Simulation summary

r2SCAN with HSE06 band edges + a polaron self-interaction correction predicts that B on Al's site in YAl3N4 [Cm] (an ordered alloy, on the 2a site with 4 N neighbours at a mean 1.92 Å, in the growth that favours it most, with chemical potentials relative to the elements of -0.43 eV for B and -0.94 eV for Al) (remark: the host itself is unstable; the chemical potentials are unsure; not checked against measurements) has a formation energy with Fermi level at valence band top (charge +1) of 0.62 eV.
r2SCAN+rVV10 predicts that a freestanding (112)-oriented tetragonal ZrO$_2$ (P42/nmc) thin film with a thickness of 4 cation layers (indexed on a 3.6 × 3.6 × 5.2 Å cell, bare) (remark: not checked against measurements; the film left that phase as it relaxed, and what it became depends on the search) has an effective coordination number in cation layer 1 (counted from the surface, mean of both faces) of 5.5 and an effective coordination number in cation layer 2 (counted from the surface, mean of both faces) of 6.4.